DFT results

A (0 1 0) slab of orthorhombic MgCdZnTe3 in No. 44 (11.2 Å film) was studied in LDA, where its theoretical band gap equals 1.72 eV. Within HSE06, a (1 0 0) slab of triclinic LiCl2 in No. 2 (10.5 Å film) is found to have an electron affinity of 3.81 eV.